Calculated properties

We ran DFT (LDA) on the neutral As vacancy (next to 1 Al and 3 In) in Al2In2PAs3 [R3m, No. 160] (supercell size: 32 atoms, reference: pure elements) (remark: doubtful) and found that its formation enthalpy is 2.4 eV.
When the neutral Zr vacancy in ordered Zr0.5Ti0.5H [Pmmm, No. 47] (supercell size: 32 atoms, reference: pure elements) is calculated with SevenNet-l3i5 (machine-learned potential), the formation enthalpy is 2.0 eV.